DFT results

La5In3O (Fmmm), Ge substituting for In (9-fold site), 1 in 12 | HISS (remark: doubtful: the average over energy may be far from the value at the Fermi level itself, and can even change the other way) | average DOS within approximately ±0.4 eV of the Fermi level 0.587 states/eV per atom
Sn4BiTe5 (R-3m), neutral Bi-on-Te antisite (site 1 of 3), 30-atom cell | HSE06 | average DOS within approximately ±0.4 eV of the Fermi level 0.358 states/eV per atom
Pd8In2Bi (P4/mmm) | r²SCAN | average DOS within approximately ±0.4 eV of the Fermi level 0.395 states/eV per atom
VPt3 (Pm-3m), As substituting for V, 25% As | LDA | average DOS within approximately ±0.4 eV of the Fermi level 1.086 states/eV per atom | electron spin polarization in an energy window around EF 30.68 % | total magnetic moment per cell 2.868 Bohr magnetons | highest spin magnetic moment among all atomic sites 0.859 Bohr magnetons
Cu7SrO12 (Im-3), oxygen-site nitrogen (N_{O}), 1 out of 24 | PBEsol | average DOS within approximately ±0.4 eV of the Fermi level 0.563 states/eV per atom
Ga2Co3Fe (P4/mmm), iron-site manganese (Mn_{Fe}), 1 out of 4 | HSE06 (remark: doubtful: the cells may be in different spin or electronic states, so their differences needn't come from the stated change) | average DOS within approximately ±0.4 eV of the Fermi level 0.172 states/eV per atom | electron spin polarization in an energy window around EF 14.72 % | total magnetic moment per cell 22.43 Bohr magnetons
auricupride (Cu3Au), copper-site aluminum (Al_{Cu}), 1 out of 24 | HSE06 (remark: doubtful) | average DOS within approximately ±0.4 eV of the Fermi level 0.240 states/eV per atom
TaIr (P4/mmm), Nb substituting for Ta, 12.5% Nb | HSE06 | average DOS within approximately ±0.4 eV of the Fermi level 0.461 states/eV per atom